First-principles data

With r2SCAN ΔSCF, we obtain for Bi on Ge's site next to C on Ge's site in diamond-cubic Ge (Fd-3m) (at the measured lattice, charge +1, atom: Bi with 1 C at 2.39 Å and 3 Ge at 2.73 Å, part of the defect) (remark: such values missed their lab check, which had only other elements; one k-point can split like atoms by about 0.3 eV; the frozen core may make Bi's shifts too large; less sure, as charge may have moved towards the hole) a Bi 4f core-level binding energy shift relative to substitutional Bi on the Ge site in charge state +1 of 0.21 eV and a final-state screening term in ΔEB(Bi 4f) relative to Bi_Ge(q = +1) of -0.01 eV.